Simulation summary

formula & symmetry & system & functional & calculated E$_{g}$ [eV] \\
\hline
CuNiTe(001) slab & P4/nmm, tetragonal & 11.5 Å film & r2SCAN+rVV10 & 0.00 \\
ZnNi$_{2}$Sc$_{2}$(010) slab & Immm, orthorhombic & 5.1 Å film & PBEsol & 0.00 \\
Ga$_{2}$Nb$_{2}$Hf(100) slab & P4/mbm, tetragonal & 7.0 Å film & HISS & 0.00 \\
Y$_{3}$LaS$_{6}$(010) slab & P2$_{1}$/m, monoclinic & 7.9 Å film & HSE06 & 2.95 \\